{"compound": "rhombohedral SnBaN₂", "space_group": "R3̄m", "method": "HSE06", "calculated min. direct gap [eV]": 1.87, "calculated band gap including spin-orbit coupling [eV]": 1.80}
{"compound": "tetragonal Zn₂GeSiP₄", "space_group": "I4̄", "method": "r2SCAN+rVV10", "volume [A^3/atom]": 19.2}
{"compound": "tetragonal Co₂EuP₂", "space_group": "I4/mmm", "method": "r2SCAN", "remark": "the magnetic order is undecided", "largest local moment [μB]": 6.73, "magnetization [T]": 1.23, "unsigned degree of spin polarisation at E_F [%]": 37, "magnetic energy difference ΔE = E_other − E_FM (lowest-energy other order) [meV per magnetic atom]": 3}
{"compound": "tetragonal Ca₅Mo₄O₂₀As", "space_group": "I4₁/a", "method": "r2SCAN+U", "largest local moment [μB]": 0.15, "magnetization [T]": 0.03, "unsigned degree of spin polarisation at E_F [%]": 100, "magnetic energy difference ΔE = E_other − E_FM (lowest-energy other order) [meV per magnetic atom]": 5}